Simulation summary

P at the Cu(111)/C-terminated 3C-SiC(-1-1-1) coincidence interface (solute on the most compressed Cu site, one per 0.72 nm², 13:9 cell match, 13.9° rotation, SiC strain -1.4% and -1.4%) was studied in r2SCAN (remark: not checked against measurements; an idealized interface, with no sites tried inside the SiC), where its solute segregation energy, referenced to a substitutional site in bulk Cu (negative values favour segregation) equals -0.86 eV.
Within r2SCAN, fcc Cu Σ9 (114)[1-10] symmetrical tilt grain boundary with Bi impurity (substitutional at the most open Cu site, one solute per 1.08 nm²) (remark: this method missed its lab check) is found to have a solute segregation energy, referenced to a substitutional site in bulk Cu (negative values favour segregation) of -0.97 eV.
Within r2SCAN, interfacial W in the Cu(111)/Ta-TaN(0001) coincidence interface (Ta-terminated TaN, WC structure type) (solute on the most compressed Cu site, one per 0.66 nm², 4:3 cell match, 30° rotation, TaN strain -0.6% and -0.6%) (remark: not checked against measurements; an idealized interface, with no sites tried inside the TaN) is found to have a solute segregation energy, referenced to a substitutional site in bulk Cu (negative values favour segregation) of -0.28 eV.
Co at the coherent Cu(111)–2 ML h-BN interface (solute replacing the most open Cu atom, one per 0.66 nm², 1:1 surface-cell coincidence, 0° rotation, strain on BN 0.7% and 0.7%) was studied in r²SCAN+rVV10 (remark: not checked against measurements; an idealized interface, with no sites tried inside the BN), where its solute segregation energy, referenced to a substitutional site in bulk Cu (negative values favour segregation) equals 0.18 eV.
Within RPBE, interfacial La at coincident Cu(111)/Ru(0001) (one impurity atom per 0.72 nm², near-coincidence match of 13:12 surface cells, in-plane rotation 16.1°, misfit accommodated by straining the ruthenium -2.7% and -2.7%) (remark: not checked against measurements; an idealized interface, with no sites tried inside the Ru) is found to have a segregation energy at the most stable site, relative to a substitutional site in bulk Cu (negative = favorable segregation) of -1.16 eV.
Within r2SCAN, V at the Cu(111)/TiN(111) coincidence interface with Ti-terminated TiN (solute on the most compressed Cu site, one per 0.66 nm², 4:3 cell match, 30° rotation, TiN strain -2.4% and -2.4%) (remark: not checked against measurements; an idealized interface, with no sites tried inside the TiN) is found to have a solute segregation energy, referenced to a substitutional site in bulk Cu (negative values favour segregation) of -0.07 eV.
Within r2SCAN, interfacial Ag at coincident Cu(111)/W(110) (substitution at the most open Cu site, coverage one solute per 1.11 nm², 10:8 surface-cell coincidence, twist 5.3°, W strained -0.3%/-2.3%) (remark: not checked against measurements; an idealized interface, with no sites tried inside the W) is found to have a solute segregation energy, referenced to a substitutional site in bulk Cu (negative values favour segregation) of 0.11 eV.
hafnium at the coincidence-lattice interface of copper (111) with the aluminum-terminated (0001) face of α-phase Al2O3 (Γ = 1/0.72 atoms/nm², 13:4 interface supercell, twisted by 13.9°, Al2O3 lattice strained -4.2% and -4.2%) was studied in RPBE (remark: not checked against measurements; an idealized interface, with no sites tried inside the Al2O3; the cell's two interfaces act on each other across the thin layer), where its segregation energy at the most stable site, relative to a substitutional site in bulk Cu (negative = favorable segregation) equals -2.15 eV.